pair of neutral Ne and Lu atoms in vacuum, lowest electronic state found, head-on collision, vs. center-of-mass energy / scalar-relativistic ωB97M-V (remark: not checked against measurements) / distance of closest approach r<sub>0</sub> at E = 1000 eV 0.505 Å / distance of closest approach r<sub>0</sub> at E = 3000 eV 0.3464 Å
pair of neutral N and S atoms in vacuum, lowest electronic state found, head-on collision, vs. center-of-mass energy / scalar-relativistic Hartree-Fock (remark: not checked against measurements) / distance of closest approach r<sub>0</sub> at E = 1000 eV 0.3181 Å / distance of closest approach r<sub>0</sub> at E = 3000 eV 0.1877 Å
an isolated pair of neutral Rh and Pb atoms, lowest electronic state found, head-on collision, by centre-of-mass energy / scalar-relativistic Hartree-Fock (remark: not checked against measurements; lacks spin-orbit coupling, which matters here) / distance of closest approach r<sub>0</sub> at E = 1 eV 2.279 Å / distance of closest approach r<sub>0</sub> at E = 3 eV 2.085 Å / distance of closest approach r<sub>0</sub> at E = 10 eV 1.824 Å / distance of closest approach r<sub>0</sub> at E = 30 eV 1.569 Å / distance of closest approach r<sub>0</sub> at E = 100 eV 1.273 Å / distance of closest approach r<sub>0</sub> at E = 300 eV 1.010 Å
pair of neutral Pd and In atoms in vacuum, lowest electronic state found, head-on collision, vs. center-of-mass energy / scalar-relativistic ωB97M-V (remark: not checked against measurements) / distance of closest approach r<sub>0</sub> at E = 1000 eV 0.709 Å / distance of closest approach r<sub>0</sub> at E = 3000 eV 0.512 Å